First-principles data

Nb2MnRh9 (space group P4/mmm) | r2SCAN meta-GGA | volume: 14.2 Å3/atom
YDy$_3$Li$_4$S$_8$ (space group R$\bar{3}$m) | r2SCAN meta-GGA | E above hull: 0.0 meV per atom | crystal density: 4.38 g/cm^3
Al$_3$Cu$_2$PdZr$_3$ (space group P$\bar{6}$2m) | r2SCAN meta-GGA (remark: metallic, and in good metals electrons carry most of the heat) | Wiedemann–Franz electronic thermal conductivity at 300 K: 17 W/mK | bulk/shear modulus ratio: 1.80 | P-wave velocity V$_P$: 6.09 km/s | transverse speed of sound: 3.44 km/s | Debye sound velocity v$_D$: 3.83 km/s | θ$_{Debye}$: 444 K | minimal lattice thermal conductivity (k$_{min}$): 1.1 W/mK
Ga$_3$Au$_4$CuBa$_2$ (space group P$\bar{4}$m2) | r2SCAN meta-GGA | imaginary dielectric function ε$_2$ (interband only) at 3 eV: 6.4 | imaginary dielectric function ε$_2$ (interband only) at 5 eV: 5.8